formula; space group; system; functional; remark; electron affinity [eV]
CaGa₂SiN₄(1 0 0) slab; I4̄2m; 9.8 Å thin film; LDA; -; 5.08
SrYAgSTe₂(0 1 0) slab; Cmcm; 7.1 Å thin film; r2SCAN; -; 2.45
RhBr₃; -; point defect Te_Br in a sheet, 1/24 substitution; PBEsol; doubtful; 5.29
CuGa2AsTe2; I-4m2; (100) surface, 8.3 Å film; r2SCAN; -; 3.98
In2SeS; Imm2; sheet, 1 layer; r2SCAN+D3(BJ); -; 4.25
Lu₂Zr₂O₇(1 1 0) slab; C2/m; 10.9 Å thin film; r2SCAN+D3(BJ)-ATM; -; 2.84
WMoS2Te2; -; neutral S vacancy (next to 2 Mo and 1 W) in a sheet, 36-atom cell; HSE06; doubtful; 3.34
MgMoN₂(112̄0) slab; P6₃/mmc; 5.8 Å thin film; HSE06; -; 3.09